Calculated properties

Within DFT-r2SCAN, the nickel gallium antimonide Ni5Ga2Sb (#139) is found to have a formation energy of -0.23 eV/atom.
Within DFT-r2SCAN, a neutral La-on-In antisite in La3Rh2AgIn3 (P31m) (27-atom cell, from the pure elements) is found to have a formation energy of 0.58 eV.